First-principles data

PBE predicts that the N(O) defect (site 4 of 5) in Mg2Zn3O5 (R3m, no. 160) (1 in every 15 substituted) has a cell length a of 3.269 Å, a lattice constant c of 39.83 Å, an average distance from the dopant site to its 4 nearest neighbors of 1.980 Å and a per-atom volume change ΔV/V_0 of 0.091 %. PBEsol gives Ga2AlPAs2 (C2) a cell length a of 5.595 Å, a lattice constant b of 16.77 Å, a lattice constant c of 5.594 Å, a density of 4.394 g/cm³, a mean nearest-neighbour distance of 2.396 Å and an angle between the a and c axes of the conventional cell of 90.00 deg. PBEsol predicts that a (11-20) film of BaSn5 (about 8 Å thick) has a cell length a of 7.060 Å, a lattice constant b of 9.238 Å, a mean nearest-neighbour distance of 3.159 Å and a geometric thickness (center to center of the outermost atoms) of 5.295 Å. PBEsol predicts that PtCuAl4 (P4/mmm, no. 123) has a cell length a of 4.115 Å, a lattice constant c of 5.825 Å, a density of 6.173 g/cm³, a mean nearest-neighbour distance of 2.508 Å and a minimum atomic pair distance r_min of 2.501 Å. r2SCAN gives N substituting for O in WO3 (Pm-3m) (16.7% N) a cell length a of 3.836 Å, an average distance from the dopant site to its 2 nearest neighbors of 1.953 Å and a per-atom volume change ΔV/V_0 of 2.253 %. PBEsol gives Al4AsSb3 (R3m, no. 160) (biaxially strained by +3% in the (0001) plane ({111} in cubic notation)) a cell length a of 4.399 Å and a lattice constant c of 41.16 Å. PBE predicts that Ti substituting for V (site 1 of 2) in Ta2NbVC2 (P3m1) (25% Ti) has a cell length a of 3.088 Å, a lattice constant c of 19.51 Å, an average distance from the dopant site to its 3 nearest neighbors of 2.152 Å and a per-atom volume change ΔV/V_0 of 0.936 %. PBE gives the Sn(Ga) defect in In3GaP2As2 (P-4m2, no. 115) (1 in every 4 substituted) a cell length a of 4.246 Å, a lattice constant c of 11.97 Å, an average distance from the dopant site to its 4 nearest neighbors of 2.690 Å and a per-atom volume change ΔV/V_0 of 2.245 %. PBEsol predicts that Si substituting for In in CuAu-ordered InGaP2 (P-4m2) (1 in 8) has a cell length a of 3.972 Å, a lattice constant c of 5.657 Å, an average distance from the dopant site to its 4 nearest neighbors of 2.293 Å and a per-atom volume change ΔV/V_0 of -1.434 %. r2SCAN predicts that Ga substituting for Pb in PbSi5 (P3m1) (1 in 4) has a cell length a of 3.949 Å, a lattice constant c of 9.867 Å, an average distance from the dopant site to its 4 nearest neighbors of 2.377 Å and a per-atom volume change ΔV/V_0 of -2.896 %. PBE+D3(BJ) predicts that the I(S) defect (site 1 of 4) in Mo3ReS8 (Pmm2, no. 25) (1 in every 16 substituted) has a cell length a of 3.148 Å, a lattice constant b of 12.87 Å, a lattice constant c of 5.437 Å, an average distance from the dopant site to its 3 nearest neighbors of 2.963 Å and a per-atom volume change ΔV/V_0 of 7.039 %. PBEsol predicts that HfZr2Ti2N5 (R-3m, no. 166) has a cell length a of 3.119 Å and a lattice constant c of 38.20 Å. PBE predicts that SnGeO4 (I-4m2, no. 119) has a cell length a of 3.921 Å and a lattice constant c of 9.817 Å. PBEsol predicts that Hf2TiC3 (P2/m, no. 10) has a cell length a of 5.527 Å, a lattice constant b of 3.195 Å, a lattice constant c of 7.816 Å and an angle between the a and c axes of the conventional cell of 90.05 deg. PBE predicts that Au2PTe3I2 (Pm, no. 6) ((001) biaxial strain ε_∥ = -1%, ordered-cell indexing) has a cell length a of 4.537 Å, a lattice constant b of 4.027 Å and a lattice constant c of 13.31 Å. PBEsol gives GeSi5N8 (I-4) a cell length a of 6.500 Å and a lattice constant c of 6.547 Å. r2SCAN gives In4AlAs5 (Cm, no. 8) a cell length a of 14.11 Å, a lattice constant b of 4.256 Å and a lattice constant c of 10.42 Å. LDA predicts that Li2Y (Fd-3m, no. 227) has a cell length a of 8.053 Å. PBEsol predicts that the S(N) defect (next to 3 Mo and 3 W) in WMo3N4 (P-6m2, no. 187) (dopant: S, 6.25%) has a cell length a of 2.863 Å, a lattice constant c of 11.45 Å, an average distance from the dopant site to its 6 nearest neighbors of 2.301 Å and a per-atom volume change ΔV/V_0 of 2.772 %. r2SCAN gives the Zr(Ta) defect in TaW (Cmmm, no. 65) (1 in every 16 substituted) a cell length a of 3.229 Å, a lattice constant b of 4.641 Å, a lattice constant c of 4.523 Å, an average distance from the dopant site to its 8 nearest neighbors of 2.831 Å and a per-atom volume change ΔV/V_0 of 0.567 %. PBE gives Sb substituting for Si in NaGaSi2O6 (C2/c) (25% Sb) a cell length a of 10.43 Å, a lattice constant b of 9.240 Å, a lattice constant c of 5.366 Å, an average distance from the dopant site to its 4 nearest neighbors of 2.039 Å and a per-atom volume change ΔV/V_0 of 12.84 %. r2SCAN predicts that the Au(Os) defect in ThOs2Si2 (I4/mmm, no. 139) (1 in every 10 substituted) has a cell length a of 4.208 Å, a lattice constant c of 9.896 Å, an average distance from the dopant site to its 4 nearest neighbors of 2.537 Å and a per-atom volume change ΔV/V_0 of 0.592 %. PBEsol gives Ge5Sn7 (Pmm2) a cell length a of 4.370 Å, a lattice constant b of 4.377 Å and a lattice constant c of 18.57 Å. r2SCAN predicts that the Fe(Ru) defect in ThRu2B2 (Fddd, no. 70) (dopant: Fe, 25%) has a cell length a of 6.368 Å, a lattice constant b of 8.955 Å, a lattice constant c of 10.05 Å, an average distance from the dopant site to its 4 nearest neighbors of 1.998 Å and a per-atom volume change ΔV/V_0 of -3.670 %.